Within r2SCAN+rVV10//rev-vdW-DF2, B–O bond scission of BO* to B* + O* over the Al termination of Al₃Ta(110) (remark: the same calculation in rev-vdW-DF2 missed its lab check) is found to have a transition-state energy relative to the adsorbed reactant of 1.59 eV.
An O atom (bonded to 3 Ga; 3.83 Å from the defect) at an O vacancy (charge +2; the missing O was bonded to 3 Ga; nearest metals Ga at 2.6 Å, Ga at 2.8 Å, Ga at 2.8 Å, Ga at 3.0 Å and Ga at 3.2 Å) in amorphous Ga2O3 was studied in HSE06 on r2SCAN geometries (remark: such values missed their lab check; a learned potential made the glass), where its ¹⁷O quadrupole coupling constant (C_Q) equals 5.66 MHz.